{"compound": "YCuTl5", "space_group": "P4/mmm, No. 123", "system": "at the lattice parameters of YCuIn5", "method": "r2SCAN meta-GGA", "average nearest-neighbor distance [angstrom]": 2.901, "mean distance between the Tl site and its first-shell neighbors [angstrom]": 3.168}
{"compound": "ScRhPdCd", "space_group": "F-43m, No. 216", "system": "at the lattice parameters of ScRhNiCd", "method": "r2SCAN meta-GGA", "average nearest-neighbor distance [angstrom]": 2.730, "mean bond length between the Pd site and its 8 nearest neighbours [angstrom]": 2.730}
{"compound": "MoAs2", "space_group": "C2/m, No. 12", "system": "strained +6.75% in shear between [001] and [010]", "method": "r2SCAN meta-GGA", "average nearest-neighbor distance [angstrom]": 2.528, "distance from molybdenum to the closest atom in its first coordination shell [angstrom]": 2.543, "first-shell Mo bond distance (max.) [angstrom]": 3.328}
{"compound": "RbSiH2", "space_group": "C2", "system": "+2% biaxial strain in the (100) plane, other dimensions held", "method": "r2SCAN meta-GGA", "average nearest-neighbor distance [angstrom]": 1.886, "distance from silicon to the closest atom in its first coordination shell [angstrom]": 1.538, "first-shell Si bond distance (max.) [angstrom]": 1.543}
{"compound": "CaRhCu4", "space_group": "F-43m, No. 216", "system": "at the lattice parameters of CaAgCu4", "method": "r2SCAN meta-GGA", "average nearest-neighbor distance [angstrom]": 2.646, "mean bond length between the Rh site and its 16 nearest neighbours [angstrom]": 2.979}
{"compound": "ordered AgIn0.5Ga0.5F3", "space_group": "C2/m, No. 12", "method": "r2SCAN meta-GGA", "remark": "doubtful: two programs disagree under PBEsol", "average nearest-neighbor distance [angstrom]": 2.045, "c-axis lattice parameter [angstrom]": 5.312, "mean bond length between the In site and its 2 nearest neighbours [angstrom]": 2.492}
{"compound": "BeNaAgSiSe4", "space_group": "I-4", "system": "-2.4% uniaxial strain along [110], other dimensions held", "method": "r2SCAN meta-GGA", "average nearest-neighbor distance [angstrom]": 2.346, "distance from silver to the closest atom in its first coordination shell [angstrom]": 2.689, "first-shell Ag bond distance (max.) [angstrom]": 2.727}
{"compound": "RbCdClBr2", "space_group": "P21/m", "system": "+1.5% biaxial strain in the (001) plane, other dimensions held", "method": "r2SCAN meta-GGA", "average nearest-neighbor distance [angstrom]": 2.764, "distance from bromine to the closest atom in its first coordination shell [angstrom]": 2.772, "first-shell Br bond distance (max.) [angstrom]": 2.957}
{"compound": "HfV3P2", "space_group": "I4mm, No. 107", "system": "(110)-plane biaxial strain: +1.5%, cell clamped out of plane", "method": "r2SCAN meta-GGA", "average nearest-neighbor distance [angstrom]": 2.523, "distance from hafnium to the closest atom in its first coordination shell [angstrom]": 2.548, "first-shell Hf bond distance (max.) [angstrom]": 2.630}
{"compound": "HfAu2", "space_group": "I4/mmm", "system": "on the lattice of TiAu2", "method": "r2SCAN meta-GGA", "average nearest-neighbor distance [angstrom]": 2.812, "mean bond length between the Hf site and its 10 nearest neighbours [angstrom]": 2.829}
{"compound": "ordered Hg0.6Zn0.4S0.8Te0.2", "space_group": "R3m, No. 160", "system": "at the lattice parameters of Cd3Zn2S4Te", "method": "r2SCAN meta-GGA", "average nearest-neighbor distance [angstrom]": 2.448, "mean bond length between the Hg site and its 4 nearest neighbours [angstrom]": 2.568}
{"compound": "AgHg2GaSe2S2", "space_group": "Cm", "system": "on the lattice of AgHg2InSe2S2", "method": "r2SCAN meta-GGA", "average nearest-neighbor distance [angstrom]": 2.482, "mean bond length between the Ga site and its 4 nearest neighbours [angstrom]": 2.429}
{"compound": "Zr4W", "space_group": "I4/m, No. 87", "system": "at the lattice parameters of Ta4W", "method": "r2SCAN meta-GGA", "average nearest-neighbor distance [angstrom]": 2.737, "mean bond length between the Zr site and its 14 nearest neighbours [angstrom]": 3.036}
{"compound": "ordered In0.25Al0.75P0.5Sb0.5", "space_group": "P-4m2, No. 115", "system": "at the lattice parameters of InGa3P2Sb2", "method": "r2SCAN meta-GGA", "average nearest-neighbor distance [angstrom]": 2.519, "mean bond length between the Al site and its 4 nearest neighbours [angstrom]": 2.559}
{"compound": "Ge3SeTe2", "space_group": "P3m1, No. 156", "system": "(0001)-plane biaxial strain: +2.4%, cell clamped out of plane", "method": "HSE06 hybrid DFT", "average nearest-neighbor distance [angstrom]": 2.789, "distance from selenium to the closest atom in its first coordination shell [angstrom]": 2.709, "first-shell Se bond distance (max.) [angstrom]": 3.212}
{"compound": "MgLaCuAu", "space_group": "R3m", "system": "on the lattice of MgLaPtAu", "method": "r2SCAN meta-GGA", "average nearest-neighbor distance [angstrom]": 2.783, "mean bond length between the Cu site and its 10 nearest neighbours [angstrom]": 2.959}